Calculated properties

Task: estimate the DD-PBE0 on HSE06 geometries result for the vacancy-vacancy pair (v(Ga)–v(N)) in wurtzite gallium(III) nitride (charge +3, spin 3/2, about Cs symmetry, nucleus: Ga with 4 N at 1.93 to 1.94 Å, 1.93 Å from the atom with the most spin) (remark: a state with opposed spins is lower; the ground state is unsure; the isotropic part lacks core polarization).
Answer: isotropic ⁶⁹Ga hyperfine coupling a -37.1 MHz and axial ⁶⁹Ga hyperfine coupling b (A∥ = a + 2b) -0.46 MHz